Compound & Space group & Case & Method & Remark & Result \\
\hline
ZrB$_{2}$ & P6/mmm, hexagonal & Al$_{B}$, element-rich limits at μ$_{i}$ = μ$_{i}$(pure element) or where a vacancy formation energy reaches zero, other compounds neglected & DFT (r2SCAN) & not checked against measurements; may not be converged with the cell's size & Al impurity formation energy in the Zr-rich limit, referenced to bulk Al 1.76 eV; Al impurity formation energy in the B-rich limit, referenced to bulk Al 3.36 eV \\
a-Ta$_{2}$O$_{5}$ & - & one H2 molecule, guest in the most stable position of one cell, its centre 2.4 Å from the nearest atom of the empty glass, nearest guest–host pair H–O at 2.21 Å & r2SCAN on r2SCAN+rVV10 geometries & not checked against measurements; a learned potential made the glass & insertion energy (from the gas phase, negative when bound) 0.17 eV \\
interstitially incorporated Cu in amorphous MgSiO$_{3}$ & - & charge q = +1, E$_{F}$ − E$_{VBM}$ = E$_{g}$/2, mean of the per-cell minimum-energy sites & HSE06 on r2SCAN geometries & not checked against measurements; a learned potential made the glass; the glass settled further in some cells & E$_{sol}$ (ref. free Cu atom) -2.77 eV \\
a-ZrO$_{2}$ & - & one Ne atom, guest in the most stable position of one cell, its centre 2.32 Å from the nearest atom of the empty glass, nearest guest–host pair Ne–O at 2.48 Å & rev-vdW-DF2 on r2SCAN+rVV10 geometries & not checked against measurements; a learned potential made the glass & insertion energy (from the gas phase, negative when bound) 0.41 eV \\